compound & symmetry & method & longitudinal wave velocity of the polycrystalline aggregate [km s⁻¹] & speed of sound (shear waves, polycrystal) [km s⁻¹] & Debye temperature from elastic constants [K] \\
\hline
BaTaO₃ & Pm3̄m & CHGNet 0.3.0 (machine-learned potential) & 4.847 & 2.298 & 318.5 \\